[DFT (PBE)] PtSnZr (F-43m, #216): formation energy per atom = -1.03 eV/atom
[PET-OMat-S (machine-learned potential)] CN2Ti3 (Immm, #71): formation energy per atom = -1.51 eV/atom